Simulation summary

With r2SCAN meta-GGA, we obtain for the Ta-Nb-Rh-Ir compound TaNbRhIr (space group No. 119) an Im ε_inter at ħω = 0.5 eV of 81, an Im ε_inter at ħω = 0.75 eV of 28, an Im ε_inter at ħω = 1 eV of 19, an Im ε_inter at ħω = 1.25 eV of 11, an Im ε_inter at ħω = 1.5 eV of 12 and an Im ε_inter at ħω = 2 eV of 25.

With r2SCAN meta-GGA, we obtain for the Sr-Mg-Sn compound SrMg4Sn3 (space group No. 123) an Im ε_inter at ħω = 3 eV of 26 and an Im ε_inter at ħω = 5 eV of 4.2.

Calculations on Zr5Pb3Sb (zirconium lead antimonide) (space group No. 193) with r2SCAN meta-GGA yield an Im ε_inter at ħω = 3 eV of 18 and an Im ε_inter at ħω = 5 eV of 12.

Calculations on ordered BaMg1.5Zn0.5Sn2 (space group No. 115) with r2SCAN meta-GGA yield an Im ε_inter at ħω = 0.5 eV of 26, an Im ε_inter at ħω = 0.75 eV of 12, an Im ε_inter at ħω = 1 eV of 8.3, an Im ε_inter at ħω = 1.25 eV of 7.7, an Im ε_inter at ħω = 1.5 eV of 11 and an Im ε_inter at ħω = 2 eV of 18.